Simulation summary

WMoNi2 (Pm) was studied in r2SCAN, where its length of lattice vector a equals 2.594 Å, its unit-cell parameter b equals 4.209 Å, its lattice parameter c equals 4.776 Å, its density ρ equals 12.71 g/cm³, its mean nearest-neighbour distance equals 2.535 Å and its conventional unit cell angle β equals 95.76 deg. Within r2SCAN, Ga7PSb6 (#119) is found to have a length of lattice vector a of 4.271 Å, a lattice parameter c of 42.20 Å, a density ρ of 5.391 g/cm³ and a mean nearest-neighbour distance of 2.603 Å. the Ta-Ni compound Ta4Ni3 (#191) was studied in r2SCAN, where its length of lattice vector a equals 4.863 Å, its lattice parameter c equals 4.974 Å, its density ρ equals 14.67 g/cm³ and its mean nearest-neighbour distance equals 2.546 Å. the copper zinc lead selenide Cu2ZnPbSe4 (#82) (at 2 gigapascals) was studied in r2SCAN, where its length of lattice vector a equals 5.699 Å, its lattice parameter c equals 11.42 Å, its density ρ equals 6.407 g/cm³, its mean nearest-neighbour distance equals 2.427 Å, its smallest first-neighbour distance of selenium equals 2.376 Å and its maximum first-shell bond length around selenium equals 2.699 Å. Within r2SCAN, SnCd3SSe3 (R3m) (at 1.5 GPa) is found to have a length of lattice vector a of 4.011 Å, a lattice parameter c of 39.28 Å, a density ρ of 6.598 g/cm³, a mean nearest-neighbour distance of 2.811 Å, a smallest first-neighbour distance of sulfur of 2.748 Å and a maximum first-shell bond length around sulfur of 2.767 Å. La2S2Te (#164) was studied in r2SCAN, where its length of lattice vector a equals 4.740 Å, its lattice parameter c equals 7.852 Å, its density ρ equals 5.104 g/cm³ and its mean nearest-neighbour distance equals 2.961 Å. Within r2SCAN, T′-La2CuO4 (I4/mmm) is found to have a length of lattice vector a of 3.991 Å, a lattice parameter c of 12.62 Å, a density ρ of 6.695 g/cm³, a mean nearest-neighbour distance of 2.211 Å, a smallest first-neighbour distance of lanthanum of 2.372 Å and a maximum first-shell bond length around lanthanum of 2.372 Å. In the lab, it shows a = 3.81, c = 13.18 Å (tetragonal). In the lab, La2CuO4 (Cmce) shows a density of 7.03 g/cm³ (single crystal, annealed in N2). Within r²SCAN+D3(BJ), 2H-WSe2 is found to have a length of lattice vector a of 3.299 Å, a lattice parameter c of 13.07 Å, a density ρ of 9.211 g/cm³, a mean nearest-neighbour distance of 2.530 Å, a smallest first-neighbour distance of tungsten of 2.530 Å and a maximum first-shell bond length around tungsten of 2.530 Å. In the lab, WSe2 (P63/mmc) shows a = 3.28, c = 12.98 Å (hexagonal) and a density of 9 g/cm³ (hexagonal).